First-principles data

r²SCANh run on Bi3Ge5BPoO18 (P1) finished: volume = 14 Å³/atom